Calculated properties

MoAl (Fd-3m), (001) surface, 6.2 Å film; r²SCAN; average DOS within approximately ±0.2 eV of the Fermi level: 0.564 states/eV per atom
Mn<sub>2</sub>MoB<sub>4</sub> (Immm, No. 71); r²SCAN; average DOS within approximately ±0.2 eV of the Fermi level: 0.304 states/eV per atom; near-E<sub>F</sub> spin polarization: -29.09 %; max. atomic spin moment m<sub>s</sub>: 2.213 μ_B
Mg3IrAu2 (P4/mmm), (110) surface, 13.4 Å film; r²SCAN; average DOS within approximately ±0.2 eV of the Fermi level: 0.352 states/eV per atom
CuLa<sub>4</sub>Mg (P4/mmm, No. 123), (110) facet, film thickness 10.4 Å; r²SCAN; average DOS within approximately ±0.2 eV of the Fermi level: 1.307 states/eV per atom